| crystal | system | functional | remark | formation energy (charge +4, Fermi level at VBM) [eV] | formation energy (charge +3, Fermi level at VBM) [eV] | formation energy (charge +2, Fermi level at VBM) [eV] | formation energy (charge +1, Fermi level at VBM) [eV] | formation energy (charge 0, Fermi level at VBM) [eV] | formation energy (charge -1, Fermi level at VBM) [eV] |
|---|---|---|---|---|---|---|---|---|---|
| ilmenite LiNbO3 | Nb-on-Li antisite (Nb_Li), under the most favorable growth conditions for the defect | r2SCAN with HSE06 band edges | further charges may be stable | -14.41 | -10.59 | -6.44 | -1.98 | 2.59 | 7.19 |